| Compound | Symmetry | System | Functional | Remark | Solute–vacancy binding energy (positive = attractive) [eV] |
|---|---|---|---|---|---|
| orthorhombic iridium monosilicide | Pnma | vacancy-mediated migration of Fe, substitutional on the Ir site, paired with an Ir vacancy, b < a < c setting | RPBE on r2SCAN geometries | not checked against measurements | 0.00 |